Computed values

At the r²SCAN ΔSCF level, a Ga atom (with a share of the trapped electrons; neighbours O at 1.86, 1.90 and 1.97 Å; nearest metal In at 2.72 Å; 3.58 Å from the defect) at interstitial H (charge -1; as a hydroxyl; nearest metals Ga at 2.6 Å, Ga at 2.6 Å, Zn at 3.1 Å, Zn at 3.1 Å and Zn at 3.2 Å) in amorphous InGaZnO4 cooled from the melt at 3 K/ps (remark: not checked against measurements; a learned potential made the glass; metals trap two of the electrons, and in HSE06 such forms are almost never as stable as charge +1; includes a lasting rearrangement of the glass; without the cell's charged background, about 0.2 eV higher per unit of positive charge) shows a core-level Ga 2p binding-energy shift (relative to its element's mean in the defect-free film) of -0.21 eV. According to HSE06 ΔSCF on r²SCAN+rVV10 geometries, a Cl atom (in Cl4Si2; bonded to Si; one of 4 alike) of the adsorbed product of the step O-H* + O-Si(SiCl3)Cl2* → (O)2Si(SiCl3)Cl* + HCl (earlier: Si2Cl6 binds at O-H and loses Cl as HCl; SiCl3 = trichlorosilyl) on a-SiO2 with OH coverage of 4.1 nm⁻² (coverage = 0.69/nm2) (remark: not checked against measurements; one small patch, and a learned potential made the glass; the surface is metastable, as it has a lower form; the product may have lower forms) has a core-level Cl 2p3/2 binding-energy shift (relative to Cl bonded to Si in gaseous Si2Cl6) of -0.71 eV.